compound & symmetry & case & functional & remark & result \\
\hline
In$_{2}$NSb & P-4m2, no. 115 & - & PBE & - & mean Fermi velocity 5.066 10⁵ m/s \\
TiTaRu2 & Fm-3m & - & LDA & - & mean Fermi velocity 3.364 10⁵ m/s \\
InCa & Pm-3m, no. 221 & - & PBEsol+SOC & - & mean Fermi velocity 8.433 10⁵ m/s \\
dhcp aluminum & - & P63/mmc before relaxation & LDA (VWN) & doubtful & mean Fermi velocity 13.03 10⁵ m/s \\
YAuTe$_{2}$ & R3m, no. 160 & - & PBE & - & mean Fermi velocity 1.981 10⁵ m/s \\
SnCuAu$_{2}$ & P4mm, no. 99 & - & PBEsol & doubtful & mean Fermi velocity 9.381 10⁵ m/s \\
CuSiSb$_{2}$ & P4/mmm, no. 123 & - & rSCAN & doubtful & mean Fermi velocity 10.41 10⁵ m/s \\
V2CSi & R-3m & +2.25% biaxial strain in the (0001) plane & rSCAN & - & mean Fermi velocity 3.018 10⁵ m/s \\
VZr$_{2}$ & P-6m2, no. 187 & - & PBE & doubtful & mean Fermi velocity 2.526 10⁵ m/s \\
AgNS$_{2}$ & Imm2, no. 44 & - & r2SCAN+D3(BJ) & - & mean Fermi velocity 4.717 10⁵ m/s \\
AuGaSSe & Cm & +1% biaxial strain in the (001) plane, other dimensions held & PBE+D3(BJ) & - & mean Fermi velocity 2.801 10⁵ m/s; energy relative to the unstrained cell 1.797 meV/atom; mean in-plane stress, positive in tension 1.484 GPa \\
Co$_{2}$PBr & P-6m2, no. 187 & under biaxial strain of -1.5% in the (0001) plane, other dimensions fixed & r²SCAN & - & mean Fermi velocity 2.201 10⁵ m/s; energy relative to the unstrained cell 6.514 meV/atom; mean in-plane stress, positive in tension -4.851 GPa \\
zirconium monotelluride (ZrTe) & Fm-3m, no. 225 & - & LDA & doubtful & mean Fermi velocity 6.007 10⁵ m/s \\
Cd$_{3}$Pd & Pm-3m, no. 221 & - & r²SCAN & - & mean Fermi velocity 12.02 10⁵ m/s \\
NbN & Fm-3m & - & PBE+SOC & doubtful & mean Fermi velocity 8.106 10⁵ m/s \\
TaTiN$_{2}$ & P4/mmm, no. 123 & - & WC & doubtful & mean Fermi velocity 8.074 10⁵ m/s \\
MoHfN$_{2}$ & P-6m2, no. 187 & - & PBEsol+SOC & doubtful & mean Fermi velocity 2.787 10⁵ m/s \\
Al$_{3}$Rh & P4/mmm, no. 123 & - & PW91 & doubtful & mean Fermi velocity 7.233 10⁵ m/s \\
GaCuOS & P3m1, no. 156 & - & PW91 & doubtful & mean Fermi velocity 3.576 10⁵ m/s \\
InGaNSb & P3m1 & +1% biaxial strain in the (0001) plane, other dimensions held & LDA & doubtful & mean Fermi velocity 4.188 10⁵ m/s \\
Bi$_{2}$GaTl & P4/mmm, no. 123 & - & r²SCAN & doubtful & mean Fermi velocity 6.910 10⁵ m/s \\
CoAgCu & Imm2 & - & LDA & - & mean Fermi velocity 2.216 10⁵ m/s; spin polarisation near the Fermi level -76.85 %; largest spin moment on one atom 1.587 μB \\
ordered Si$_{0.5}$Ge$_{0.5}$ & P2/c, no. 13 & - & PBE & doubtful & mean Fermi velocity 10.72 10⁵ m/s \\
simple cubic arsenic & - & - & rev-vdW-DF2 & - & mean Fermi velocity 16.48 10⁵ m/s \\